First-principles data

| Formula | Symmetry | System | Functional | Remark | Result |
|---|---|---|---|---|---|
| In4GaP4Sb | Imm2, no. 44 | - | r²SCAN+SOC | doubtful: it includes the strain energy of another functional's geometry | ΔE_f -0.3 eV per atom |
| Ru4RhPt3 | P4mm, no. 99 | (110) facet, 5.7 Å thick | HSE06 | - | calculated band gap E_g 0.0 eV |